DFT results

At the rev-vdW-DF2 level, an ordered monolayer of the alkyne C8H6 (R-C≡CH → RCC* + ½ H2, R = phenyl) on adsorbate-free TiN(100) (3.74 molecules per nm², 1 per cell) (remark: not checked against measurements) shows a reaction energy per molecule relative to the uncoated surface and gas-phase molecules (negative = favorable) of -0.64 eV, a ΔE_rxn per unit area (vs uncoated surface + gas, negative if exothermic) of -2.4 eV/nm² and a substrate work function before coating of 3.20 eV.

At the HISS level, C substituting for O, with H added, near the a-HfO2/a-InGaZnO4 interface (6.1 Å into the amorphous InGaZnO4 from interface 1) (remark: one site in one model; one charge is only metastable; the glass itself may hold the carrier; the passivant doesn't stay bonded at the defect; includes a wider rearrangement of the stack; an unsure charge correction; its depth differs with its charge; the same calculation in HSE06 missed its lab check) shows a +7/+5 CTL referenced to the VBM of amorphous InGaZnO4 of 4.35 eV.

At the harmonic transition-state theory on RPBE//rev-vdW-DF2 level, the reaction Mo(N(CH3)2)4* → Mo(N(CH3)2)3* + N(CH3)2* on Mo(110) precovered with 5.7 CH3 per nm² (1.75 nm² cell) (remark: may be too fast, as any rise to the separated fragments isn't counted; the reactant is unbound in this method, so this means little) shows a log10(k_1/s⁻¹), forward step, T = 200 °C of 5.5, a log10(k_1/s⁻¹), forward step, T = 300 °C of 6.7 and a log10(k_1/s⁻¹), forward step, T = 400 °C of 7.6.

According to rev-vdW-DF2//r2SCAN+rVV10, CO adsorbed on α-cristobalite SiO2(101) with 4.9 OCH3 per nm² (coverage 0.61 per nm², intact) (remark: not checked against measurements; at best metastable, as a reacted form is lower in r2SCAN+rVV10) has an E_slab+ads − E_slab − E_ads,free of -0.08 eV.

At the LAK on r2SCAN geometries level, an In atom (bonded to 4 O; to 6 O without the defect; 2.69 Å from the defect) at an O vacancy (charge 0; the missing O was bonded to 2 In, 1 Ga and 1 Zn; nearest metals In at 1.7 Å, Ga at 1.8 Å, In at 2.7 Å, Zn at 2.7 Å and Ga at 3.6 Å) in amorphous In-Ga-Zn-O (In:Ga:Zn = 3:1:2) (remark: such values missed their lab check, which had only other elements; a learned potential made the glass) shows a ¹¹⁵In quadrupolar coupling constant C_Q of -316 MHz.

At the r2SCAN+rVV10//rev-vdW-DF2 level, Rh(Me-amd)(CO)2 adsorbed on Rh(111) precovered with 10.2 Si per nm² (1.57 nm² cell, Me-amd: N,N'-dimethylacetamidinate) (remark: the same calculation in rev-vdW-DF2 missed its lab check on clean surfaces; the surface itself rearranges; a ligand is bound by another atom than usual; the slab's lower magnetic state isn't used; it binds differently on the clean surface) shows a change in adsorption energy relative to the clean surface (positive = weaker binding) of 0.05 eV.

According to HSE06 ΔSCF on r2SCAN geometries, a C–B defect pair (C_N–B_N) in hexagonal BN (at the measured lattice, charge +1, atom: B with 3 B at 1.55 to 1.90 Å and 1 C at 1.68 Å, part of the defect) (remark: such values missed their lab check, which had only other elements) has a ΔE_B(B 1s) relative to the perfect crystal of -0.11 eV.

According to r2SCAN+rVV10, the band of the bend of CH bonded to two C and Ru (mixed with the C-C stretch of CH bonded to two C and Ru; the 3rd highest in wavenumber of 4 such; 3 modes per cell) at the reacting site after the step O-H* + Ru(EtCp)(dmpd) → O-Ru(EtCp)* + Hdmpd (dmpd = 2,4-dimethylpentadienyl) on OH-covered monoclinic HfO2(-111) (2.3 terminal OH nm⁻², 2.3 bridging OH nm⁻²) (1.3 nm² cell) (remark: such values missed their lab check in r2SCAN+rVV10; the product may have lower forms) has an intensity-weighted band center in the harmonic approximation of 1032 cm-1.

According to PBE0-D3(BJ)//ωB97X-D3(BJ), the product complex of the gas-phase protolysis Rh(MeCp)(chd) + CH3CH2OH → Rh(CH3CH2O)(chd) + MeCpH (singlet; MeCpH: 1-methylcyclopentadiene, chd: 1,3-cyclohexadiene) (remark: not checked against measurements) has a relative enthalpy ΔH at 298 K (isolated reactants taken as zero) of 88.9 kJ/mol.

At the r2SCAN level, a Zn atom (bonded to 4 O; 3.61 Å from the defect) at interstitial H (charge -1; as H on metal; nearest metals Ga at 1.6 Å, Zn at 1.9 Å, Zn at 3.1 Å, In at 3.2 Å and In at 3.3 Å) in amorphous In-Ga-Zn-O (In:Ga:Zn = 2:1:3) (remark: such values missed their lab check; a learned potential made the glass; usually not the lowest form at this charge; includes a lasting rearrangement of the glass) shows a C_Q (e²qQ/h) of ⁶⁷Zn of 18.4 MHz and a quadrupole asymmetry parameter η of 0.66.

At the rev-vdW-DF2 level, the band of the scissor of AsH2 bonded to Si (one mode per cell) at the reacting site after the step AsH3(g) → AsH2* + H* (at the two atoms of one dimer (bare Si and bare Si)) on clean Si0.75Ge0.25(001)-2×1 (2.4 nm² cell) (remark: the product may have lower forms) shows a harmonic frequency of 937 cm-1.

According to harmonic transition-state theory on rev-vdW-DF2, TaF5* → TaF4* + F* over Al-terminated Al3Ta(110) in the presence of 3.6 CH3CH(CH2)CH3 per nm² (1.4 nm² cell) (remark: this method missed its lab check on clean surfaces' barriers; the layer rearranges into a higher form than its reference, and a lower one may exist; any barrier to entering the layer is left out; may be too fast, as any rise to the separated fragments isn't counted) has a decadic logarithm of the reactive sticking coefficient at 300 °C in the absence of blocking by the layer of 0.0.

At the r2SCAN+rVV10 level, the reaction H2O(g) → O(surface) + H2(g) on Ge(100)-(2×1) with each dimer capped by two H, one per atom, plus 6.3 adsorbed O per nm² (1.28 nm² cell) (remark: this method missed its lab check on metals; a rebuilt layer, which a real surface needn't reach) shows a mean reaction energy between zero coverage and this coverage of -0.22 eV.

At the r2SCAN level, Bi incorporated on the Ti sublattice (Bi_Ti) in anatase (TiO2) (net spin 1 μB at charge 0 and 0 μB at charge -1) (remark: one charge is never the lowest (negative U); this method missed its lab check) shows an acceptor ionization energy (0/−) of 1.69 eV and a charge-state transition level (0/−) under the CBM of 0.84 eV.

At the optB88-vdW//rev-vdW-DF2 level, Al(CH3CH(CH2)CH3)Cl(ad) dissociation to AlCl(ad) + CH3CH(CH2)CH3(ad) over NiAl(100) with Al termination (remark: this method puts whole depositions too far uphill) shows a reaction energy with each species adsorbed separately of -0.52 eV.

According to optB88-vdW//rev-vdW-DF2, adsorbed MoCl4 on the silicon-terminated (110) surface of Mo3Si already bearing 3.7 N(CH3)2 per square nanometer (1.35 nm² cell) (remark: the same calculation in rev-vdW-DF2 missed its lab check on clean surfaces; the layer rearranges into a higher form than its reference, and a lower one may exist; the search may have missed a lower arrangement of the layer) has a chemisorption or physisorption energy (negative if bound) of -2.77 eV.

According to r2SCAN ΔSCF, an O atom (neighbours Ga at 1.91 Å (which has 4 O), Ga at 2.06 Å (5 O), In at 2.24 Å (6 O), In at 2.30 Å (5 O); 2.44 Å from the defect) at an O vacancy (charge 0; the missing O was bonded to 2 In and 1 Ga; nearest metals In at 1.9 Å, In at 2.1 Å, Ga at 2.1 Å, In at 3.4 Å and In at 3.5 Å) in amorphous indium gallium oxide with an atomic In:Ga ratio of 3:1 (remark: not checked against measurements; a learned potential made the glass; it may ionize in a larger cell) has a ΔBE(O 1s) relative to the O mean in the defect-free film of 0.13 eV.

At the PBEsol level, the band of the bend of CH bonded to two C (the 7th highest in wavenumber of 9 such; one mode per cell) at the reacting site after the step O-H* + SiPh(OMe)3 → O-SiPh(OMe)2* + MeOH on hydroxylated α-Al2O3(0001) slab bearing 15.3 bridging OH per square nanometer of surface (1.4 nm² cell) (remark: not checked against measurements; the product may have lower forms) shows an infrared band strength per cell for out-of-plane polarisation of 0.5 km/mol.

According to HSE06 on r2SCAN geometries, an O atom (bonded to 2 In and 1 Ga; 3.67 Å from the defect) at interstitial H (charge -1; as a hydroxyl; nearest metals Ga at 2.4 Å, In at 2.7 Å, In at 2.8 Å, Ga at 3.0 Å and Ga at 3.1 Å) in amorphous In-Ga oxide (In:Ga = 1:1) (remark: such values missed their lab check; a learned potential made the glass; it may ionize in a larger cell; metals trap two of the electrons, and in HSE06 such forms are almost never as stable as charge +1) has a nuclear quadrupole coupling constant C_Q of ¹⁷O of 4.31 MHz.

At the r2SCAN with semicore states level, an O atom (bonded to 2 In and 1 Ga at 1.84 to 2.32 Å) in amorphous In-Ga-Zn-O (In:Ga:Zn = 1:2:1) (defect-free, quenched sample 6) (remark: such values missed their lab check; a learned potential made the glass) shows a nuclear quadrupole coupling constant C_Q of ¹⁷O of 5.18 MHz.

According to HSE06 at r2SCAN's lattice, a Ti–Si defect pair (Ti_Si–Si_C) in 4H-SiC (space group No. 186) (4H polytype, charge +1, C3v symmetry) has an average distance between the defect Si atom and 3 neighboring Si atoms of 2.192 Å.

At the LAK on r2SCAN geometries level, an O atom (bonded to 3 Ga; 3.35 Å from the defect) at interstitial H (charge -1; as H on metal; nearest metals Ga at 1.6 Å, Ga at 1.8 Å, Zn at 2.8 Å, Ga at 3.1 Å and In at 3.2 Å) in amorphous In-Ga-Zn-O (In:Ga:Zn = 1:4:1) (remark: such values missed their lab check; a learned potential made the glass; usually not the lowest form at this charge) shows a nuclear quadrupole coupling constant C_Q of ¹⁷O of 4.23 MHz.

According to r2SCAN+rVV10, the reaction Zr(NMe2)2* + F* + HNMe2(g) → Zr(NMe2)3* + HF(g) at a top Zr atom (originally bonded to 6 F) on amorphous ZrF4 (1.39 nm² cell) (remark: not checked against measurements; a state may be metastable; one site of one small amorphous model) has a ΔE of ligand uptake of 1.31 eV.

At the r2SCAN molecular dynamics level, the recoil ejection of SiBr from the surface of initially clean Si(100)-p(2×2) (asymmetric dimers) with 3.4 HBr/nm² added (kick along the outward normal to the group SiBr as a whole, which has 3 Si-Si bonds to the surface and whose Si lies 2.07 Å below the highest atom, 1.18 nm² cell at 0 K, one trajectory after a recoil of 19.03 eV) shows a PE gain (t = 9.03 fs) of 0.93 eV, a PE gain (t = 18.41 fs) of 2.67 eV, a PE gain (t = 28.05 fs) of 4.40 eV, a PE gain (t = 38.02 fs) of 5.59 eV, a PE gain (t = 50.14 fs) of 6.62 eV and a PE gain (t = 61 fs) of 7.48 eV.